First-principles data

When K2SmMoO4(PO4) [Ibca, No. 73] (evaluated at temperature T = 300 K) is calculated with r2SCAN meta-GGA, the a-axis lattice thermal conductivity of a single 100 nm grain is 0.67 W/m-K, the lattice contribution to the thermal conductivity along b within one grain of size 100 nm is 0.65 W/m-K and the lattice contribution to the thermal conductivity along c within one grain of size 100 nm is 0.66 W/m-K.

We ran r2SCAN+U on Ca3CoRhO6 [P-1] (at 300 K) and found that its a-axis lattice thermal conductivity of a single 100 nm grain is 1.9 W/m-K, its lattice contribution to the thermal conductivity along b within one grain of size 100 nm is 1.7 W/m-K and its lattice contribution to the thermal conductivity along c within one grain of size 100 nm is 1.6 W/m-K.

When NaZnP [P4/nmm, No. 129] (evaluated at temperature T = 300 K) is calculated with r2SCAN meta-GGA, the a-axis lattice thermal conductivity of a single 100 nm grain is 2.9 W/m-K, the lattice contribution to the thermal conductivity along b within one grain of size 100 nm is 2.9 W/m-K and the lattice contribution to the thermal conductivity along c within one grain of size 100 nm is 1.6 W/m-K.

When KErS2 [R-3m, No. 166] (evaluated at temperature T = 300 K) is calculated with r2SCAN+rVV10, the a-axis lattice thermal conductivity of a single 100 nm grain is 4.7 W/m-K, the lattice contribution to the thermal conductivity along b within one grain of size 100 nm is 4.7 W/m-K and the lattice contribution to the thermal conductivity along c within one grain of size 100 nm is 1.7 W/m-K.

When MgSnAsP [Cc, No. 9] (evaluated at temperature T = 300 K) is calculated with r2SCAN+rVV10, the a-axis lattice thermal conductivity of a single 100 nm grain is 5.2 W/m-K, the lattice contribution to the thermal conductivity along b within one grain of size 100 nm is 4.6 W/m-K and the lattice contribution to the thermal conductivity along c within one grain of size 100 nm is 5.4 W/m-K.

We ran r2SCAN meta-GGA on MgZnO2 [I-42d] (at 600 K) and found that its a-axis lattice thermal conductivity of a single 100 nm grain is 7.8 W/m-K, its lattice contribution to the thermal conductivity along b within one grain of size 100 nm is 7.8 W/m-K and its lattice contribution to the thermal conductivity along c within one grain of size 100 nm is 8.3 W/m-K.

When Zr2O(AsO4)2 [C2/m, No. 12] (evaluated at temperature T = 300 K) is calculated with r2SCAN meta-GGA, the a-axis lattice thermal conductivity of a single 100 nm grain is 2.0 W/m-K, the lattice contribution to the thermal conductivity along b within one grain of size 100 nm is 4.3 W/m-K and the lattice contribution to the thermal conductivity along c within one grain of size 100 nm is 2.6 W/m-K.

We ran r2SCAN meta-GGA on CaSnTeO6 [P312, No. 149] (evaluated at temperature T = 300 K) and found that its a-axis lattice thermal conductivity of a single 100 nm grain is 7.9 W/m-K, its lattice contribution to the thermal conductivity along b within one grain of size 100 nm is 7.9 W/m-K and its lattice contribution to the thermal conductivity along c within one grain of size 100 nm is 3.4 W/m-K.